Compound; System; Theory; Remark; Result
V_N near the SiO2/Al0.25Ga0.75N interface on the polar faces of Al0.25Ga0.75N; 3.9 Å into the Al0.25Ga0.75N from interface 1, the metal face, (0001), of Al0.25Ga0.75N against SiO2, total charge +2, reaction: H in the N vacancy → the vacancy + H on a nearby anion; HSE06 + transition-state theory with a kT/h prefactor; "one path at one site in one model; not checked against measurements"; "log10 of the zero-point-corrected forward rate per second (at 125 °C) -13.8; log10 of the zero-point-corrected forward rate per second (at 400 °C) -2.7"
Si dangling bond (backed by two Si and one O) near the interface of SiO2 on Si(001) under 1.5% biaxial compression; 0.7 Å into the Si from interface 2, total charge 0, reaction: Si• + H2 → Si-H + H; r2SCAN+rVV10 + transition-state theory with a kT/h prefactor; "one path at one site in one model; the released atom ends up bonded, not free; the same calculation in HSE06 missed its lab check"; "log10 of the zero-point-corrected forward rate per second (at 125 °C) 9.6; log10 of the zero-point-corrected forward rate per second (at 400 °C) 11.2; log10 of the zero-point-corrected reverse rate per second (at 125 °C) 9.5; log10 of the zero-point-corrected reverse rate per second (at 400 °C) 11.1"